DFT results

Calculations on AgCu4(AsO4)3 (space group C2/c) with r2SCAN shifted to the HSE06 gap yield a refractive index extrapolated to infinite wavelength of 1.96, an ion-clamped dielectric constant of 3.85, an index of refraction at 589 nm of 2.03, a long-wavelength refractive-index anisotropy of 0.211, a birefringence at 589 nm of 0.261 and an Abbe number of 16.
Calculations on NpPuO5 (space group C2/c) with r2SCAN shifted to the HSE06 gap yield a refractive index extrapolated to infinite wavelength of 2.19, an ion-clamped dielectric constant of 4.79, an index of refraction at 589 nm of 2.36, a long-wavelength refractive-index anisotropy of 0.197, a birefringence at 589 nm of 0.366 and a direct optical absorption onset E_onset at 1 μm⁻¹ of 2.46 eV.